Computed values

Formula & Symmetry & Functional & Shear modulus μ [GPa] & E [GPa] \\
\hline
Mo3Mn3C & Fd-3m & DFT (r2SCAN) & 125 & 305 \\
orthorhombic NiIrGe$_2$ & Pmc2$_1$, no. 26 & DFT (r2SCAN) & 79 & 205 \\
monoclinic Na$_2$Zn$_3$F$_8$ & C2/m, no. 12 & DFT (r2SCAN) & 20 & 54 \\
MgCuAl3 & Pnma & r2SCAN+rVV10 & 47 & 118 \\
SnMo7(P2O7)8 & P-1 & r2SCAN+U & 45 & 109 \\
orthorhombic TbHf$_4$N$_6$ & Cmcm, no. 63 & DFT (r2SCAN) & 141 & 352 \\
orthorhombic CaPtZn$_2$ & Pnma, no. 62 & DFT (r2SCAN) & 23 & 64 \\
V2GaN & P63/mmc & DFT (PBEsol) & 113 & 283 \\
monoclinic MgIn$_3$Ru$_4$O$_{16}$ & P2, no. 3 & DFT (r2SCAN) & 74 & 196 \\
TiMo$_2$AlC$_2$ MAX phase & - & DFT (r2SCAN) & 139 & 349 \\
orthorhombic Sc$_2$TaN$_3$ & Pnma, no. 62 & DFT (r2SCAN) & 187 & 453 \\
monoclinic Li$_2$Cd$_2$O$_3$ & C2/m, no. 12 & DFT (r2SCAN) & 40 & 102 \\